At the r2SCAN+rVV10//rev-vdW-DF2 level, the reaction MoOCl4* → MoCl4* + O* on Mo(110) precovered with 8.0 Cl per nm² (1.12 nm² cell) (remark: the same calculation in rev-vdW-DF2 missed its lab check on clean surfaces' barriers; the layer rearranges into a higher form than its reference, and a lower one may exist; it binds differently on the clean surface) shows an energy of the transition state less that on the clean surface, both relative to the gas of 5.00 eV.
At the rev-vdW-DF2 level, the reaction Ru(PF3)* → Ru* + PF3* on Ru(0001) precovered with 5.9 CO per nm² (surface cell area 1.02 nm²) (remark: this method missed its lab check on clean surfaces' barriers; the clean surface's value is doubtful) shows an energy of the transition state less that on the clean surface, both relative to the gas of 0.22 eV.